We ran RPBE//rev-vdW-DF2 on the reaction ZrCp2Cl2* + AlH2* → ZrCp2Cl* + AlH2Cl* on Al-terminated D023-ZrAl3(110) (remark: this method puts whole depositions too far uphill) and found that its ΔE_rxn (species adsorbed separately) is -0.49 eV.
We ran r2SCAN+rVV10//rev-vdW-DF2 on isomerization of cyclic CCCCHCH(ads) to CCHCHCC(ads) over Si/Ti-terminated Ti5Si3 (0001) (remark: not checked against measurements; run without spin, with rev-vdW-DF2's change with spin added; the program warned about an electronic state) and found that its ΔE_rxn (species adsorbed separately) is 0.90 eV.